We ran GGA-PBEsol on the copper chromium oxide Cu2CrO2 (P-3m1) (remark: not the ground state) and found that its net moment is 0.53 μB/atom.

When FePdCu2 (P4mm) (-1% uniaxial strain along [100]) is calculated with GGA-PBEsol, the net moment is 0.73 μB/atom.

We ran SOGGA on V3GaO6 (R3) (on the lattice of ScV3O6) and found that its net moment is 0.60 μB/atom.

When the molybdenum indium oxide MoInO4 (Cmmm) is calculated with PBEsol+SOC, the net moment is 0.17 μB/atom.

When MnSnNi10 (C2/m) is calculated with r2SCAN+rVV10, the net moment is 0.75 μB/atom.

When the manganese arsenide Mn2As (P4/nmm) is calculated with PBEsol+SOC, the net moment is 1.62 μB/atom.

When intermetallic Co3PdMn4 (Im-3m) (keeping the Co3NiMn4 lattice) is calculated with GGA-PBEsol, the net moment is 2.08 μB/atom.

We ran BEEF-vdW on ordered MgVI0.5Br3.5 (Cm) (remark: not the ground state) and found that its net moment is 0.50 μB/atom.

When Ta5Fe (P4/mmm) (+2.4% biaxial strain in the (100) plane) is calculated with r2SCAN+SOC, the net moment is 0.11 μB/atom.

We ran SOGGA11 on intermetallic FePt5 (Cmmm) and found that its net moment is 0.75 μB/atom.

We ran r²SCAN on intermetallic CoPt2Ni (P2/m) (-1.2% biaxial strain parallel to (001)) and found that its net moment is 0.86 μB/atom.

We ran LDA on MnPtCoNi5 (P4/mmm) and found that its net moment is 0.95 μB/atom.

When Li3CeBi2 (P-3m1) (-1.5% biaxial strain in the (10-10) plane) is calculated with r2SCAN+SOC, the net moment is 0.17 μB/atom.

We ran r²SCAN on HfMnPtRh (F-43m) and found that its net moment is 1.26 μB/atom.

When EuSc2O4I (P4/mmm) is calculated with HSE, the net moment is 0.75 μB/atom.

When RhNiAg4 (Pmmm) is calculated with PBEsol+SOC, the net moment is 0.08 μB/atom.

We ran r2SCAN+SOC on intermetallic HfFe5 (F-43m) (at a pressure of 7.5 GPa) and found that its net moment is 1.94 μB/atom.

When Zr2VAl3 (R-3m) (+2.4% uniaxial strain along [0001]) is calculated with r2SCAN+SOC, the net moment is 0.22 μB/atom.

When the barium tantalum manganese oxide Ba2TaMnO6 (Fm-3m) is calculated with r2SCAN+rVV10 (remark: not the ground state), the net moment is 0.40 μB/atom.

When BaMnAs (P4/nmm) (on the lattice of BaMnP) is calculated with r²SCAN, the net moment is 0.92 μB/atom.

We ran r²SCAN on the bismuth iron oxide BiFeO3 (R-3c) and found that its net moment is 1.00 μB/atom. Experiment gives BiFeO3 (perovskite) a saturation moment per atom of 0.01 μB (in a saturating field, 5 K, weak ferromagnetism of canted antiferromagnet, epitaxial film, SQUID magnetometry).

We ran HISS on the manganese silicide Mn5Si (R32) and found that its net moment is 3.51 μB/atom.

When TiNb2Co (Imm2) is calculated with GGA-PBEsol, the net moment is 0.12 μB/atom.

When the cesium vanadium telluride CsVTe2 (C2/c) is calculated with PBEsol+SOC, the net moment is 0.50 μB/atom.